Simulation summary

formula, space group, functional, paramagnet's gap by DMFT [eV], mass enhancement by DMFT, "electronic heat capacity coefficient γ by DMFT, per formula unit [mJ/(mol K²)]", largest instantaneous local moment along one axis by DMFT [μB], paramagnet's largest lasting local moment along one axis by DMFT [μB], experiment
Ta₅Ge₃, I4/mcm, "r2SCAN+DMFT at 600 K with a fixed double counting, paramagnetic", 0.0, 1.06, 7.3, 1.66, 0.04, "band gap 0 eV (α, metallic, no gap)"